With LAK on r2SCAN geometries, we obtain for a Zn atom (bonded to 4 O; 3.35 Å from the defect) at interstitial H (charge +1; as a hydroxyl; nearest metals Zn at 2.5 Å, Zn at 2.6 Å, Ga at 2.7 Å, In at 2.7 Å and In at 2.9 Å) in a-InGaZnO (In:Ga:Zn = 2:2:1) (remark: such values missed their lab check; a learned potential made the glass) an electric quadrupole interaction constant C_Q(⁶⁷Zn) of -19.7 MHz.
With DFT-r2SCAN, we obtain for a Zn atom (bonded to 4 O; 3.19 Å from the defect) at interstitial H (charge +1; as a hydroxyl; nearest metals Zn at 2.5 Å, In at 2.5 Å, Zn at 2.8 Å, In at 2.8 Å and Zn at 2.8 Å) in a-InGaZnO (In:Ga:Zn = 1:3:6) (remark: such values missed their lab check; a learned potential made the glass) an electric quadrupole interaction constant C_Q(⁶⁷Zn) of -14.8 MHz and a quadrupolar asymmetry parameter ηQ of 0.71.
With HSE06 on r2SCAN geometries, we obtain for a Zn atom (bonded to 4 O; 3.75 Å from the defect) at an O vacancy holding one H (charge -1; as H on metal; the missing O was bonded to 2 In and 1 Ga; nearest metals Ga at 1.8 Å, In at 2.2 Å, In at 2.5 Å, Ga at 3.2 Å and In at 3.5 Å) in low-density a-InGaZnO₄ model with ρ = 5.24 g·cm⁻³ (remark: such values missed their lab check; a learned potential made the glass; metals trap two of the electrons, and in HSE06 such forms are almost never as stable as charge +1; includes a lasting rearrangement of the glass) an electric quadrupole interaction constant C_Q(⁶⁷Zn) of 26.5 MHz.
With HSE06 on r2SCAN geometries, we obtain for a Zn atom (bonded to 4 O; 2.26 Å from the defect) at an O vacancy holding one H (charge +1; as H on metal; the missing O was bonded to 1 In and 4 Zn; nearest metals Zn at 1.8 Å, Zn at 2.2 Å, In at 2.2 Å, Zn at 2.6 Å and Zn at 2.7 Å) in amorphous In-Zn oxide (In:Zn = 1:5) (remark: such values missed their lab check; a learned potential made the glass; the sign means little, as η is near 1) an electric quadrupole interaction constant C_Q(⁶⁷Zn) of 9.3 MHz.
With HSE06 on r2SCAN geometries, we obtain for a Zn atom (bonded to 4 O at 1.97 to 2.03 Å) in amorphous In-Ga-Zn oxide (In:Ga:Zn = 2:1:2) (defect-free, quenched sample 2) (remark: such values missed their lab check; a learned potential made the glass) an electric quadrupole interaction constant C_Q(⁶⁷Zn) of 13.1 MHz.
Calculations on a Zn atom (bonded to 4 O; 3.73 Å from the defect) at interstitial H (charge +1; as a hydroxyl; nearest metals Zn at 2.4 Å, Zn at 2.4 Å, In at 2.5 Å, Zn at 2.8 Å and In at 2.9 Å) in a-InGaZnO (In:Ga:Zn = 5:1:6) with LAK on r2SCAN geometries (remark: such values missed their lab check; a learned potential made the glass) yield an electric quadrupole interaction constant C_Q(⁶⁷Zn) of -12.8 MHz.
With DFT-r2SCAN, we obtain for a Zn atom (bonded to 4 O at 1.93 to 2.05 Å) in amorphous indium zinc oxide with an atomic In:Zn ratio of 1:3 (pristine, quenched model 2) (remark: such values missed their lab check; a learned potential made the glass) an electric quadrupole interaction constant C_Q(⁶⁷Zn) of 18.4 MHz and a quadrupolar asymmetry parameter ηQ of 0.76.
With LAK on r2SCAN geometries, we obtain for a Zn atom (bonded to 4 O at 1.93 to 1.97 Å) in a-InGaZnO (In:Ga:Zn = 1:1:2) (pristine, quenched model 5) (remark: such values missed their lab check; a learned potential made the glass) an electric quadrupole interaction constant C_Q(⁶⁷Zn) of -9.9 MHz.